Compound; System; Functional; Remark; Result
initially bare Cu(111), after adsorbing 6.1 Br per nm²; 0.66 nm² cell; rev-vdW-DF2//r²SCAN+rVV10; r2SCAN+rVV10 missed its lab check on level shifts; "E_vac − E_F 5.17 eV; Φ(modified) − Φ(unmodified) 0.11 eV"
molybdenum (110) surface with adsorbed CH3; 1.12 nm² cell; rev-vdW-DF2; -; "WF at 0.9 per nm² 4.57 eV; Δq_Bader per adsorbate (mean, negative for electron gain) at 0.9 nm⁻² -0.51 e; WF at 3.6 per nm² 3.90 eV; Δq_Bader per adsorbate (mean, negative for electron gain) at 3.6 nm⁻² -0.54 e; WF at 5.3 per nm² 3.56 eV; Δq_Bader per adsorbate (mean, negative for electron gain) at 5.3 nm⁻² -0.54 e"